Computed values

HSE run on ScNbPd6 intermetallic (P4/mmm) finished: density of states within about 0.4 eV of the Fermi level = 0.291 states/eV per atom
r²SCAN run on Ba2Mg4Sn3Bi (P-4m2), neutral Mg vacancy (site 2 of 3), 30-atom cell (remark: doubtful) finished: density of states within about 0.4 eV of the Fermi level = 0.304 states/eV per atom